Calculated properties

Calculations on interstitial Fe (Feᵢ) in ordered PbZr₀.₅Ti₀.₅O₃ (R3m) with r2SCAN with HSE06 band edges (remark: a lower state may be missing) yield a zero phonon line (hole capture at charge +2) of 2.04 eV, a relaxation energy (hole capture at charge +2) of 0.61 eV, a mean phonon energy (hole capture at charge +2) of 48 meV, a lower bound on the Huang Rhys factor (hole capture at charge +2) of 12.7, a classical barrier to nonradiative capture (hole capture at charge +2) of 0.85 eV and an emission width at 300 K (hole capture at charge +2) of 0.47 eV.

Calculations on a Mo substitutional on Ga (Mo_{Ga}) in ordered Ga₀.₂₅Al₀.₇₅P (P4̄3m) (alloy with an ordered atomic arrangement) with r2SCAN with HSE06 band edges yield a zero phonon line (hole capture at charge 0) of 1.47 eV, a relaxation energy (hole capture at charge 0) of 0.21 eV, a mean phonon energy (hole capture at charge 0) of 40 meV, a lower bound on the Huang Rhys factor (hole capture at charge 0) of 5.1, a classical barrier to nonradiative capture (hole capture at charge 0) of 1.92 eV and an emission width at 300 K (hole capture at charge 0) of 0.27 eV.